formula, case, functional, activation energy for carbon migration by the vacancy mechanism along the most favourable path [eV]
cubic tantalum carbide, "ion: C, by: vacancy, directions: 1", "r2SCAN (on a learned potential's structures, which DFT didn't relax again where its forces were small, with any size correction from that potential's own relaxations)", 3.85